At the r²SCAN+rVV10 on r²SCAN geometries level, one impact of a neutral 50 eV Xe atom on pristine Si(100) in the p(2×2) asymmetric-dimer structure (incident along the normal, on a line that passes 1.79 Å from Si at the top and 0.84 Å from Si 1.4 Å below the top, slab at 0 K) (remark: not checked against measurements; a longer run might end differently; not converged with the k-mesh; one trajectory, not a mean) shows a permanent energy change from the Xe impact (relaxed slab with the Xe and any ejected species at rest, vs. untouched slab and free projectile) of 9.78 eV.